DFT results

compound; space group; case; observed; method; remark; result
tetragonal Ti2N2O; No. 139; -; -; DFT-PBEsol; -; bulk modulus 180 GPa
trigonal Ga2AlAsSb2; No. 156; -; -; PET-OMat-S (machine-learned potential); without LO-TO splitting; highest zone-center phonon 317 cm⁻¹
trigonal MoTiSiC3; No. 156; -; -; MACE-MPA-0 (machine-learned potential); doubtful: the cell is unstable against strain in DFT; "shear modulus (Hill average) 53.15 GPa; Young's modulus (Hill average) 143.2 GPa; elastic constant C11 258.4 GPa; elastic constant C12 117.3 GPa; elastic constant C13 91.32 GPa; elastic constant C33 285.2 GPa"
orthorhombic Rb2ZnI3Cl; No. 71; -; -; DFT-PBEsol; -; "hole mass (harmonic mean over directions) 1.758 m_e; shear modulus (Hill average) 5.33 GPa; Young's modulus (Hill average) 14.39 GPa; Poisson's ratio (Hill average) 0.351; longitudinal speed of sound in a polycrystal 2.334 km/s"
tetragonal SrNbO3; No. 127; -; -; mBEEF; -; density of states within about 0.2 eV of the Fermi level 0.249 states/eV per atom
trigonal GaAl3N3As; No. 156; -; -; rVV10; -; density of states within about 0.2 eV of the Fermi level 0.166 states/eV per atom
MoPt2Cu; P4/mmm; -; -; DFT-r2SCAN; -; "resistivity times mean free path, ρλ (in the basal plane) 8.580 10⁻¹⁶ Ω m²; resistivity times mean free path, ρλ (along c) 9.943 10⁻¹⁶ Ω m²"
tetragonal In2Ga5P7; No. 119; -; -; DFT-PBEsol; without LO-TO splitting; highest zone-center phonon 371 cm⁻¹
Ta2GaC MAX phase; No. 194; (0001) biaxial strain, ε = +1.2%; -; DFT-HSE06; -; lowest optical phonon at the zone centre (negative if imaginary) 64.41 cm⁻¹
hexagonal CoB; No. 194; -; CoB (Pnma): band gap 0 eV (a metal, no gap); DFT-HSE06; -; calculated band gap 0.00 eV
YPdAs; P63mc; -; -; HISS; -; calculated band gap 0.00 eV
L12 TiPd3; No. 221; (111) biaxial strain, ε = +0.75%; -; MEAM (force field); without LO-TO splitting; highest zone-center phonon 262 cm⁻¹
Mg5Pd; P4/mmm; -; -; DFT-r2SCAN; -; "density 3.135 g/cm³; mean distance to the nearest neighbour 2.926 Å; lattice constant a 3.255 Å; lattice constant c 11.39 Å; mean distance from the Pd site to its 8 nearest neighbours 2.736 Å"
hexagonal YRu6P4; No. 187; -; -; PET-OMAD-S (machine-learned potential); -; "elastic constant C44 93.11 GPa; Poisson's ratio (Hill average) 0.312; longitudinal speed of sound in a polycrystal 6.409 km/s; transverse speed of sound in a polycrystal 3.351 km/s; elastic Debye temperature 466.5 K"
monoclinic HfS3; No. 11; [100]–[010] shear strain: +3.6%; unstrained HfS3 (P21/m): highest zone-centre phonon 524 cm⁻¹ (298 K, Ag mode, Raman); MACE-MPA-0+D3(BJ) (machine-learned potential); without LO-TO splitting; highest zone-center phonon 482 cm⁻¹
rhombohedral W2TaVC4; No. 166; -; -; DFT (LDA); -; calculated band gap 0.00 eV
monoclinic K2PbHfTe4; No. 10; -; -; SevenNet-0 (machine-learned potential); -; volume 36.2 Å³ per atom
tetragonal Hf2Pt3; No. 139; -; -; DFT-HSE06; -; formation energy -1.27 eV per atom
cubic MgScPtAu; No. 216; -; -; DFT-PBEsol; doubtful: two programs disagree under PBEsol; phonon-limited resistivity at 300 K 12.2 μΩ cm
trigonal Co2AgAl; No. 156; uniaxial strain ∥ [1-100]: +2%, transverse dimensions constant; -; DFT-HSE06; -; calculated band gap 0.00 eV
monoclinic Sc4PAsBi2; No. 10; [010]–[001] shear strain: +3.6%; -; DFT-PBEsol; without LO-TO splitting; highest zone-center phonon 304 cm⁻¹
trigonal TiMoS2Te2; No. 156; [11-20]–[0001] shear strain: +3%; -; r2SCAN+D3(BJ); -; lowest optical phonon at the zone centre (negative if imaginary) 22.30 cm⁻¹
rhombohedral CGeSi6; No. 160; -; -; MN12-SX; -; calculated band gap 0.00 eV
cubic Ca6SiGeO2; No. 225; -; -; DFT-PBEsol; -; formation energy -1.59 eV per atom